Computed values

PBEsol gives an As_{Se} center (site 1 of 6) in ordered Cd0.5Zn0.5Se0.75Te0.25 (Cm, no. 8) (1 in 12) (remark: doubtful: it relaxed to a cell whose proportions differ from the given one's by over 8%) a substitutional energy of 1.8 eV. r²SCAN-L gives a (311)-oriented fluorite-type Sn2Pt surface (3.9 Å film) a workfunction of 4.2 eV. r2SCAN predicts that a V_{Ag} (q = 0) center (4-fold site) in GaAg2BaGe (P4/nmm, no. 129) (30-atom cell) has an average outward relaxation of the first-neighbor shell around the defect of 0.050 angstrom and a maximum host-atom displacement Δr_max of 0.253 angstrom. r²SCAN+SOC gives a V_{Ti} (q = 0) center (site 2 of 3) in ordered Zr1.5Ti1.5TaSi4 (Pm, no. 6) (32-atom cell, from the pure elements) (remark: doubtful: it includes the strain energy of another functional's geometry) an E_form of 2.9 eV. HSEsol gives BiSn3Mg4Sr2 (P-4m2, no. 115) a D(E) averaged from about 0.4 eV below to about 0.4 eV above EF of 0.127 states/eV per atom. PBEsol gives Cd2Cu2Ba2S5 (C2/m, no. 12) a transverse sound velocity vt of the polycrystalline aggregate of 2.110 km s⁻¹ and an elastic-constant Debye temperature TD of 249.5 K. HSE06 gives hcp Sn (P63/mmc) a D(E) averaged from about 0.2 eV below to about 0.2 eV above EF of 0.464 states/eV per atom and a mean Fermi speed of 13.70 10⁵ m/s. HSE06 predicts that a Li_{i} (q = 0) center in InLiP2O7 (P2_1, no. 4) (44-atom cell) has a theoretical largest energy gap near the Fermi level of 3.830 eV, a theoretical electronic gap between occupied and empty levels of 1.411 eV and a total spin magnetic moment of the cell of 1 μ_B.